{"compound": "AgGaSO", "space_group": "P1", "system": "P1 order with 55% unlike pairs", "method": "B1WC", "remark": "doubtful: a label or description may not fit the structure that was computed", "absorption edge at α = 10 μm⁻¹ [eV]": 3.529, "589 nm reflectivity [%]": 18.11, "n(589 nm)": 2.481, "absorption index k at 589 nm": 0.014, "n(193 nm)": 2.355, "absorption index k at 193 nm": 1.140}
{"compound": "NaCd2InS4", "space_group": "#38", "method": "B1WC", "absorption edge at α = 10 μm⁻¹ [eV]": 3.284, "589 nm reflectivity [%]": 17.74, "n(589 nm)": 2.442, "absorption index k at 589 nm": 0.163, "n(193 nm)": 2.327, "absorption index k at 193 nm": 1.322}
{"compound": "Ba2GeO4", "space_group": "#139", "method": "DFT-HSE06", "absorption edge at α = 10 μm⁻¹ [eV]": 4.795, "589 nm reflectivity [%]": 11.23, "n(589 nm)": 2.008, "absorption index k at 589 nm": 0.000, "n(193 nm)": 2.355, "absorption index k at 193 nm": 0.447, "experimental value": "Ba2GeO4 (orthorhombic, Pnma): refractive index = 1.83 (at 589 nm, least principal value)"}
{"compound": "Ca5BiPO2", "space_group": "Cm", "method": "HSEsol", "absorption edge at α = 10 μm⁻¹ [eV]": 2.500, "589 nm reflectivity [%]": 27.05, "n(589 nm)": 3.155, "absorption index k at 589 nm": 0.187, "n(193 nm)": 1.482, "absorption index k at 193 nm": 1.599}
{"compound": "MgC2", "space_group": "#136", "system": "(001) in-plane biaxial strain of +1.6%", "method": "MGGAC", "absorption edge at α = 10 μm⁻¹ [eV]": 5.277, "589 nm reflectivity [%]": 11.87, "n(589 nm)": 2.051, "absorption index k at 589 nm": 0.000, "n(193 nm)": 2.675, "absorption index k at 193 nm": 0.838}
{"compound": "alpha-SeO2", "method": "HSE06+D3(BJ)", "absorption edge at α = 10 μm⁻¹ [eV]": 5.443, "589 nm reflectivity [%]": 11.33, "n(589 nm)": 2.014, "absorption index k at 589 nm": 0.000, "n(193 nm)": 2.773, "absorption index k at 193 nm": 1.177, "experimental value": "refractive index = 1.76 (at 589 nm)"}
{"compound": "K2MgCl2I2", "space_group": "#139", "system": "at 1.5 gigapascals", "method": "GW (G0W0 from PBEsol)", "absorption edge at α = 10 μm⁻¹ [eV]": 7.280, "589 nm reflectivity [%]": 7.314, "n(589 nm)": 1.741, "absorption index k at 589 nm": 0.000, "n(193 nm)": 2.122, "absorption index k at 193 nm": 0.063}
{"compound": "AlBiO3", "space_group": "C2/m", "system": "+2% biaxial strain in the (001) plane", "method": "PBE0", "absorption edge at α = 10 μm⁻¹ [eV]": 5.073, "589 nm reflectivity [%]": 13.15, "n(589 nm)": 2.138, "absorption index k at 589 nm": 0.000, "n(193 nm)": 2.727, "absorption index k at 193 nm": 0.809}
{"compound": "Ga2AlN2P", "space_group": "#44", "system": "(010) in-plane biaxial strain of +1%", "method": "mBJ", "absorption edge at α = 10 μm⁻¹ [eV]": 3.792, "589 nm reflectivity [%]": 19.33, "n(589 nm)": 2.569, "absorption index k at 589 nm": 0.014, "n(193 nm)": 2.665, "absorption index k at 193 nm": 1.675}
{"compound": "CuHg2AlTe4", "space_group": "Pmn21", "system": "-3% uniaxial strain along [100], other dimensions held", "method": "DFT-PBEsol", "absorption edge at α = 10 μm⁻¹ [eV]": 1.740, "589 nm reflectivity [%]": 40.51, "n(589 nm)": 4.074, "absorption index k at 589 nm": 1.285, "n(193 nm)": 1.320, "absorption index k at 193 nm": 2.151}
{"compound": "PbAl2SnO6", "space_group": "#38", "method": "TASK", "absorption edge at α = 10 μm⁻¹ [eV]": 3.739, "589 nm reflectivity [%]": 12.66, "n(589 nm)": 2.105, "absorption index k at 589 nm": 0.000, "n(193 nm)": 2.361, "absorption index k at 193 nm": 0.382}
{"compound": "YLuH2O2S2", "space_group": "Pm", "system": "-1.2% biaxial strain in the (001) plane", "method": "DSH", "absorption edge at α = 10 μm⁻¹ [eV]": 5.190, "589 nm reflectivity [%]": 13.00, "n(589 nm)": 2.128, "absorption index k at 589 nm": 0.000, "n(193 nm)": 2.721, "absorption index k at 193 nm": 1.011}
{"compound": "SrCuSF", "space_group": "#129", "system": "uniaxial strain ε = -3.6% along [001]", "method": "DFT-HSE06", "absorption edge at α = 10 μm⁻¹ [eV]": 3.835, "589 nm reflectivity [%]": 14.39, "n(589 nm)": 2.223, "absorption index k at 589 nm": 0.000, "n(193 nm)": 2.265, "absorption index k at 193 nm": 1.146}
{"compound": "BeHg3S4", "space_group": "P-43m", "system": "at 2 GPa", "method": "rMGGAC", "absorption edge at α = 10 μm⁻¹ [eV]": 2.973, "589 nm reflectivity [%]": 21.80, "n(589 nm)": 2.731, "absorption index k at 589 nm": 0.221, "n(193 nm)": 2.279, "absorption index k at 193 nm": 1.448}
{"compound": "Cs3H2F", "space_group": "Immm", "method": "DFT-HSE06", "absorption edge at α = 10 μm⁻¹ [eV]": 4.327, "589 nm reflectivity [%]": 5.959, "n(589 nm)": 1.646, "absorption index k at 589 nm": 0.000, "n(193 nm)": 1.635, "absorption index k at 193 nm": 0.476}
{"compound": "BaCaNH", "space_group": "P63mc", "method": "DFT-PBEsol", "absorption edge at α = 10 μm⁻¹ [eV]": 2.069, "589 nm reflectivity [%]": 31.56, "n(589 nm)": 3.471, "absorption index k at 589 nm": 0.542, "n(193 nm)": 1.513, "absorption index k at 193 nm": 1.233}
{"compound": "SrAl2O4", "space_group": "P21", "method": "DFT-HSE06", "absorption edge at α = 10 μm⁻¹ [eV]": 7.313, "589 nm reflectivity [%]": 5.648, "n(589 nm)": 1.623, "absorption index k at 589 nm": 0.000, "n(193 nm)": 1.856, "absorption index k at 193 nm": 0.009, "experimental value": "refractive index = 1.663 (at 589 nm, greatest principal value)"}
{"compound": "BeHg3SeTe3", "space_group": "#38", "system": "at 2 gigapascals", "method": "DFT-r2SCAN", "absorption edge at α = 10 μm⁻¹ [eV]": 1.810, "589 nm reflectivity [%]": 36.86, "n(589 nm)": 3.770, "absorption index k at 589 nm": 1.064, "n(193 nm)": 1.875, "absorption index k at 193 nm": 2.065}
{"compound": "ordered Cd0.625Hg0.375S", "space_group": "#156", "system": "P3m1-type order, 38% pairs of dissimilar atoms", "method": "TPSSh", "absorption edge at α = 10 μm⁻¹ [eV]": 2.658, "589 nm reflectivity [%]": 19.77, "n(589 nm)": 2.550, "absorption index k at 589 nm": 0.334, "n(193 nm)": 2.263, "absorption index k at 193 nm": 1.145}
{"compound": "K2Cu2TiSe4", "space_group": "#21", "method": "DFT-PBEsol", "absorption edge at α = 10 μm⁻¹ [eV]": 2.045, "589 nm reflectivity [%]": 32.27, "n(589 nm)": 3.538, "absorption index k at 589 nm": 0.550, "n(193 nm)": 1.971, "absorption index k at 193 nm": 1.438}
{"compound": "MgLi2SiSe4", "space_group": "#121", "method": "HSEsol", "absorption edge at α = 10 μm⁻¹ [eV]": 4.207, "589 nm reflectivity [%]": 14.79, "n(589 nm)": 2.249, "absorption index k at 589 nm": 0.000, "n(193 nm)": 2.449, "absorption index k at 193 nm": 1.417}
{"compound": "K2O", "space_group": "#62", "method": "DD-PBE0", "absorption edge at α = 10 μm⁻¹ [eV]": 5.609, "589 nm reflectivity [%]": 6.370, "n(589 nm)": 1.675, "absorption index k at 589 nm": 0.000, "n(193 nm)": 2.075, "absorption index k at 193 nm": 0.286}
{"compound": "YLuC3N6", "space_group": "Cm", "method": "DFT-PBEsol", "absorption edge at α = 10 μm⁻¹ [eV]": 3.698, "589 nm reflectivity [%]": 17.77, "n(589 nm)": 2.458, "absorption index k at 589 nm": 0.000, "n(193 nm)": 1.937, "absorption index k at 193 nm": 1.641}
{"compound": "Sn5Ge3O8", "space_group": "I4mm", "method": "DFT-PBEsol", "absorption edge at α = 10 μm⁻¹ [eV]": 2.260, "589 nm reflectivity [%]": 33.15, "n(589 nm)": 3.695, "absorption index k at 589 nm": 0.257, "n(193 nm)": 1.574, "absorption index k at 193 nm": 1.264}
{"compound": "MgHgGe2P4", "space_group": "#82", "system": "uniaxial strain ε = +1.2% along [001]", "method": "DFT-HSE06", "absorption edge at α = 10 μm⁻¹ [eV]": 2.665, "589 nm reflectivity [%]": 31.83, "n(589 nm)": 3.583, "absorption index k at 589 nm": 0.149, "n(193 nm)": 1.973, "absorption index k at 193 nm": 2.553}
{"compound": "Sr3GeO", "space_group": "#62", "system": "at 6 gigapascals", "method": "MN12-SX", "remark": "doubtful: the k-mesh, or the interpolation on it, may be too coarse", "absorption edge at α = 10 μm⁻¹ [eV]": 1.059, "589 nm reflectivity [%]": 33.52, "n(589 nm)": 3.436, "absorption index k at 589 nm": 0.998}
{"compound": "Be4MgTe5", "space_group": "#119", "system": "keeping the Be4CdTe5 lattice", "method": "PBEsol0", "absorption edge at α = 10 μm⁻¹ [eV]": 4.759, "589 nm reflectivity [%]": 18.70, "n(589 nm)": 2.524, "absorption index k at 589 nm": 0.000, "n(193 nm)": 3.499, "absorption index k at 193 nm": 2.983}
{"compound": "C5H3BrN2O2", "space_group": "#1", "system": "at 4 gigapascals", "method": "HSE06+D3", "absorption edge at α = 10 μm⁻¹ [eV]": 3.238, "589 nm reflectivity [%]": 11.87, "n(589 nm)": 2.051, "absorption index k at 589 nm": 0.000, "n(193 nm)": 1.780, "absorption index k at 193 nm": 0.668}
{"compound": "MgZnGa2Al2O8", "space_group": "#44", "system": "-1.5% biaxial strain in (001), no Poisson relaxation", "method": "DFT-PBEsol", "absorption edge at α = 10 μm⁻¹ [eV]": 4.841, "589 nm reflectivity [%]": 10.08, "n(589 nm)": 1.931, "absorption index k at 589 nm": 0.000, "n(193 nm)": 2.102, "absorption index k at 193 nm": 0.350}
{"compound": "NaAlW2O8", "space_group": "#164", "method": "DFT-HSE06", "absorption edge at α = 10 μm⁻¹ [eV]": 6.451, "589 nm reflectivity [%]": 8.247, "n(589 nm)": 1.806, "absorption index k at 589 nm": 0.000, "n(193 nm)": 2.715, "experimental value": "NaAlW2O8 (orthorhombic): refractive index = 1.658 (at 589 nm, least principal value)"}
{"compound": "Pb2MgMoO6", "space_group": "#12", "method": "MS-PBEl", "absorption edge at α = 10 μm⁻¹ [eV]": 2.392, "589 nm reflectivity [%]": 29.96, "n(589 nm)": 3.418, "absorption index k at 589 nm": 0.043, "n(193 nm)": 2.201, "absorption index k at 193 nm": 1.462}
{"compound": "Ba2Sr4TiO8", "space_group": "I4/mmm", "method": "HLE16", "absorption edge at α = 10 μm⁻¹ [eV]": 3.286, "589 nm reflectivity [%]": 10.81, "n(589 nm)": 1.980, "absorption index k at 589 nm": 0.000, "n(193 nm)": 1.841, "absorption index k at 193 nm": 0.554}